First-principles data

SiCl2 adsorbed on Si-terminated Mo3Si(110) precovered with 14.8 N per nm² (1.35 nm² cell) was studied in rev-vdW-DF2 (remark: the surface itself rearranges; the layer has a lower arrangement that the search missed; may include a further rebuilding of the surface), where its shortest Cl–Mo bond length between adsorbate and surface equals 2.77 Å, its shortest bond from adsorbate Si to surface Si equals 2.39 Å, its shortest Si–Mo bond length between adsorbate and surface equals 2.50 Å and its r_max(Cl–Si), adsorbate-internal bonds equals 2.13 Å.